{"compound": "Co4NiAg3", "space_group": "Pmm2", "system": "Fe substituting for Ni, 1 in 4", "method": "DFT-r2SCAN", "a [angstrom]": 2.649, "unit-cell parameter b [angstrom]": 8.425, "cell parameter along the c axis [angstrom]": 4.885, "doped-site bond distance d_avg, averaged over the 10 nearest neighbours [angstrom]": 2.557, "relative change in volume per atom [%]": 0.723}
{"compound": "HfTa3C4", "space_group": "I4/mmm", "method": "DFT-r2SCAN", "a [angstrom]": 4.500, "cell parameter along the c axis [angstrom]": 9.000}
{"compound": "MgCd3Zn2O6", "space_group": "Cm", "system": "Ni-on-Zn substitution (Ni_Zn) (site 1 of 2), substitution level 1/4", "method": "DFT-r2SCAN", "a [angstrom]": 18.29, "unit-cell parameter b [angstrom]": 3.469, "cell parameter along the c axis [angstrom]": 5.188, "doped-site bond distance d_avg, averaged over the 4 nearest neighbours [angstrom]": 1.965, "relative change in volume per atom [%]": -0.687}
{"compound": "AuInBi", "space_group": "P3m1", "method": "DFT-PBEsol", "a [angstrom]": 4.685, "cell parameter along the c axis [angstrom]": 12.20, "D_calc [g/cm^3]": 11.18, "mean nearest-neighbour distance [angstrom]": 2.864, "shortest interatomic distance [angstrom]": 2.786}
{"compound": "ordered Ta0.5Nb2.5W", "space_group": "I4/mmm", "method": "DFT-r2SCAN", "a [angstrom]": 4.603, "cell parameter along the c axis [angstrom]": 13.14, "D_calc [g/cm^3]": 12.08, "mean nearest-neighbour distance [angstrom]": 2.807, "shortest interatomic distance [angstrom]": 2.790}
{"compound": "normal spinel NiAl2O4", "method": "DFT-r2SCAN", "a [angstrom]": 8.066, "experiment": "a = 8.061 Å (H1_1 (spinel type), diffraction)"}
{"compound": "scheelite-type BaMoO4", "space_group": "I41/a", "method": "DFT-PBEsol", "a [angstrom]": 5.575, "cell parameter along the c axis [angstrom]": 12.63, "experiment": "a = 5.581, c = 12.819 Å (tetragonal, ball-milled 30 min at 850 rpm, 27 nm crystallites, powder XRD)"}
{"compound": "wolframite-type ScTaO4", "space_group": "P2/c", "system": "Ge-on-Sc substitution (Ge_Sc), substitution level 1/4", "method": "DFT-r2SCAN", "a [angstrom]": 4.766, "unit-cell parameter b [angstrom]": 5.668, "cell parameter along the c axis [angstrom]": 5.097, "doped-site bond distance d_avg, averaged over the 6 nearest neighbours [angstrom]": 2.041, "relative change in volume per atom [%]": -1.454}